Simulation summary

Formula  Symmetry  Case  Method  Remark  Result
Tl3CoCl5  I4/mcm  neutral Tl vacancy (10-fold site), 36-atom cell  DFT (PBEsol)  doubtful: it relaxed to a cell whose proportions differ from the given one's by over 8%  total spin magnetic moment of the cell 13 μ_B; largest on-site spin moment 2.417 μ_B
Mo₂Se₃Te  -  neutral Se_Te in a sheet, 36-atom host supercell, chemical potentials taken from the elemental phases  r2SCAN+D3(BJ)-ATM  -  ΔE_f -0.77 eV
Pd5CdP  P4/mmm  neutral N interstitial, 28-atom cell  LAK  -  average DOS within approximately ±0.4 eV of the Fermi level 0.310 states/eV per atom
Hf₄NbN₅  I4/m  -  SevenNet-l3i5 (machine-learned potential)  -  bulk modulus 280 GPa
coloradoite (mercury telluride)  -  -  r2SCAN+D3(BJ)-ATM  -  calculated occupied-unoccupied gap 0.000 eV
Sr₂YAsO₆  R3̄  Si_As, site fraction 1/4  r2SCAN+D3(BJ)-ATM  -  total spin magnetic moment of the cell 1 μ_B; largest on-site spin moment 0.117 μ_B
MnPt₂Al₄  R3̄m  (101̄1) surface plane, film thickness 10.8 Å  r2SCAN meta-GGA  -  average DOS within approximately ±0.2 eV of the Fermi level 0.416 states/eV per atom; spin polarization around the Fermi energy -16.45 %; largest on-site spin moment 3.728 μ_B
Co5Pt4Ni4  I4/m  -  r2SCAN meta-GGA  -  total magnetic moment per atom 1.10 μ_B/atom
ScAgP2Se6  P-31c  sheet, 3 layers  HSE06+D3  doubtful: the cell may not be fully relaxed  vertical distance between the top and bottom atoms 17.16 Å; average spacing between adjacent layers 6.819 Å
TiMoS₄  Cm  two-dimensional structure, 1 monolayer  r2SCAN+D3(BJ)  -  calculated lowest direct bandgap 0.226 eV
Ca₂Ga₃Al  Cm  (0 1 0) surface plane, film thickness 4.5 Å  r2SCAN meta-GGA  -  average nearest-neighbor distance 2.793 Å; film thickness (nucleus to nucleus) 2.703 Å; shortest interatomic contact 2.589 Å
Mg₆SSe₅  C2/m  -  r2SCAN meta-GGA  -  a-axis lattice constant 6.649 Å; length of lattice vector b 11.52 Å; lattice constant c 6.647 Å
CaMg₂Zn₉  C2/m  Hg_Zn (site 2 of 3), site fraction 1/27  r2SCAN meta-GGA  -  energy of substitution 0.35 eV
MnCo₅  P4/mmm  (1 0 1) surface plane, film thickness 9.5 Å  r2SCAN meta-GGA  doubtful  work function Φ 4.47 eV
Cs₂VF₄  I4/mmm  (1 0 0) surface plane, film thickness 10.6 Å  r2SCAN meta-GGA  not the ground state  largest on-site spin moment 2.425 μ_B
Mn₅FeCo₄  P4/mmm  (1 1 0) surface plane, film thickness 4.0 Å  DFT (PBEsol)  doubtful  surface energy γ 2.77 J/m^2
C15 TiCo2  Fd-3m  Au substituting for Co, 1 in 16  DFT (PBEsol)  -  average DOS within approximately ±0.4 eV of the Fermi level 1.408 states/eV per atom; spin polarization around the Fermi energy -6.76 %; largest on-site spin moment 0.243 μ_B
Re₂SSeTe₂  P1̄  two-dimensional structure, 3 monolayers  r2SCAN+D3(BJ)  -  average nearest-neighbor distance 2.480 Å; vertical distance between the top and bottom atoms 16.53 Å; average spacing between adjacent layers 6.542 Å
BaCuAlSi₂  I4̄m2  (1 0 0) surface plane, film thickness 6.5 Å  DFT (PBEsol)  -  work function Φ 3.70 eV
LaNiO₆At  P312  neutral Fᵢ, 27-atom host supercell, chemical potentials taken from the elemental phases  r2SCAN meta-GGA  -  ΔE_f -1.77 eV
RuIr6Ga  P4/mmm  neutral B interstitial, 32-atom cell  r2SCAN meta-GGA  -  greatest distance moved by any host atom 0.133 Å
AuCu₂GaTe₄  I4̄2m  Zn_Ga, site fraction 1/4  r2SCAN meta-GGA  -  a-axis lattice constant 6.044 Å; lattice constant c 11.92 Å; avg. dopant–NN distance (4 neighbors) 2.629 Å; change in average atomic volume -0.291 %
PdNb₂S₆  C2/m  P_S (site 1 of 3), site fraction 1/18  r2SCAN+D3(BJ)  -  energy of substitution 1.75 eV
NaCaTlSn  F4̄3m  -  r2SCAN meta-GGA  -  average volume per atom 27.7 Å³ per atom
HfFe5B2  Immm  -  HSE06 hybrid DFT  -  average DOS within approximately ±0.4 eV of the Fermi level 0.267 states/eV per atom; spin polarization around the Fermi energy 1.35 %; largest on-site spin moment 2.666 μ_B
TiGeO4  I-4m2  (100) surface, 9.3 Å film  r2SCAN meta-GGA  -  EA 4.39 eV
CsSrBi  P4/nmm  -  DFT (PBEsol)  -  lowest q = 0 optical phonon frequency ν_opt (minus sign if imaginary) 32.56 cm-1
CsCl-type CaPd  Pm-3m  (110) surface, 14.7 Å film  DFT (PBEsol)  -  surface energy γ 0.80 J/m^2
Ga₄Al₂PSb₃As₂  P1  -  PET-OMat-S (machine-learned potential)  -  bulk modulus 53 GPa
Pd6Ga6AlCd2  R-3  -  r2SCAN meta-GGA  -  average volume per atom 17.1 Å³ per atom
Cr₂CoGaO₆  R3  Cd_Co, site fraction 1/4  AM05  -  total spin magnetic moment of the cell 23 μ_B; largest on-site spin moment 2.697 μ_B
Nb4W5  I4/mmm  (100) surface, 19.2 Å film  DFT (PBEsol)  -  average DOS within approximately ±0.2 eV of the Fermi level 0.732 states/eV per atom